ScNbRuRh (F4̄3m), neutral ruthenium on the scandium site (Ru(Sc)), 32-atom cell by r2SCAN+SOC => density of states within about 0.4 eV of the Fermi energy 0.707 states/eV per atom
AgSn4 (P4/nbm), (101) surface, 4.4 Å film by LDA => calculated bandgap 0.0 eV
Ga₂Si₂O₇ (P2₁/c), (010) facet, 9.4 Å film by SevenNet-l3i5 (machine-learned potential) => surface energy γ 1.0 J/m^2
Sr2Ag (Pnma), (100) surface, 8.8 Å film by r2SCAN+SOC => electron work function 2.6 eV
Sc₃Zr₂N₄ (R3̄m), (101̄1) facet, 11.0 Å film by SevenNet-l3i5 (machine-learned potential) => surface energy γ 1.8 J/m^2
braggite PdPt₃S₄, neutral platinum vacancy (V(Pt)) (site 1 of 2), 32-atom cell by GFN1-xTB (tight binding) => calculated widest DOS gap near the Fermi level E_F 0.217 eV, calculated energy separation between the highest filled and lowest empty states 0.000 eV
Ti₃FeAl₃Si₂ (P31m), neutral iron on the titanium site (Fe(Ti)), 27-atom cell by BEEF-vdW => density of states within about 0.4 eV of the Fermi energy 0.689 states/eV per atom, near-E_F spin polarization -13.51 %, maximum local spin moment 2.178 μB
In₄GaP₅ (I4̄), (100) facet, 9.1 Å film by HSE03 => ionization energy 4.8 eV
Sb4SeTe5 (P2/m) by r2SCAN+D4 => strong-absorption edge at α = 10 × 10⁴ cm⁻¹ 0.953 eV, reflectance at 589 nm 65.36 %, refractive index n (λ = 589 nm) 5.379, k (589 nm) 4.627, refractive index n (λ = 193 nm) 1.135, k (193 nm) 1.220
Al₄GaP₂As₃ (Cm) by mBEEF => calculated bandgap 1.9 eV
Ti₂NbTe₆ (C2/m) by BEEF-vdW => density of states within about 0.4 eV of the Fermi energy 0.619 states/eV per atom
L12 YPd₃, neutral yttrium vacancy (V(Y)), 32-atom cell by MS1 => density of states within about 0.4 eV of the Fermi energy 0.807 states/eV per atom
ScIrSn (P6̄2m) by BEEF-vdW (remark: doubtful: it includes the strain energy of another functional's geometry) => E_form -0.8 eV atom⁻¹
TaCu₃Zn₂ (P4/mmm), neutral tantalum vacancy (V(Ta)), 24-atom cell, from the pure elements by MACE-MPA-0 (machine-learned potential) => E_form 2.2 eV
Fr₂WOCl₅ (I4mm) by r²SCAN => lattice constant a 7.246 Å, lattice parameter c 10.77 Å
D024 TiPt₃ (P6₃/mmc), cadmium atom occupying a titanium lattice site (Cd(Ti)) (site 2 of 2), 1 in 8 by r²SCAN => substitutional energy 2.2 eV
Zn₃Ga₂Ge₃N₈ (Cmm2), bismuth atom occupying a germanium lattice site (Bi(Ge)) (site 2 of 2), 1 in 6 by PET-OMat-S (machine-learned potential) => substitutional energy 3.8 eV
ScTaN₂ (P6₃/mmc), (112̄0) facet, 4.6 Å film by r²SCAN => electron work function 3.5 eV
rock-salt SnTe, nickel atom occupying a tin lattice site (Ni(Sn)), 1 in 16 by r²SCAN => lattice constant a 6.347 Å, average bond length at the dopant site (6 nearest neighbors) 2.678 Å, per-atom volume change ΔV/V_0 -1.119 %
MgZn2SSe2 (Imm2), (010) surface, 10.0 Å film by N12 => calculated bandgap 2.2 eV
SrCa₃Cu₄ (P3m1), (112̄0) facet, 4.2 Å film by GGA-PBEsol => surface energy γ 0.8 J/m^2
Co3Pt2Pd2Ni (P-4m2), In substituting for Pd, 1 in 8 by r²SCAN => lattice constant a 3.845 Å, lattice parameter c 7.236 Å, average bond length at the dopant site (12 nearest neighbors) 2.722 Å, per-atom volume change ΔV/V_0 1.257 %
MgZn₅S₄Se₂ (P3m1), neutral zinc vacancy (V(Zn)) (site 5 of 5), 36-atom cell, from the pure elements by GGA-PBEsol (remark: doubtful) => E_form 4.1 eV
CaPb₂Te₃ (P3̄m1), neutral helium interstitial (Heᵢ), 24-atom cell by HSE => calculated widest DOS gap near the Fermi level E_F 1.671 eV, calculated energy separation between the highest filled and lowest empty states 1.671 eV
P₂WO₈ (P3̄m1), 2D form, 2 layers by HSE => ionization energy 11.1 eV
MgRuIrSn (F4̄3m), (110) facet, 6.7 Å film by LDA => electron work function 4.5 eV
Ba₄SO₃ (P4̄3m) by DD-r2SCANH => calculated bandgap 4.5 eV
β-WB, molybdenum atom occupying a tungsten lattice site (Mo(W)), 1 in 14 by mBEEF (remark: doubtful: it includes the strain energy of another functional's geometry) => substitutional energy -0.4 eV
Cd₂SSe (I4₁/amd), (110) facet, 5.9 Å film by r2SCAN+SOC (remark: doubtful: it includes the strain energy of another functional's geometry) => surface energy γ 0.8 J/m^2
Ca2NF (Fd-3m) by LDA => CBM effective mass 0.41 m_0
PbCl2-type CaF₂, titanium atom occupying a calcium lattice site (Ti(Ca)), 1 in 8 by GGA-PBEsol => total magnetization of the cell 2 μB, maximum local spin moment 1.641 μB
Cr2Pd2C (R-3m), (10-11) surface, 4.8 Å film by r²SCAN (remark: doubtful: the reference from which the result counts may be unsound) => surface energy γ 1.5 J/m^2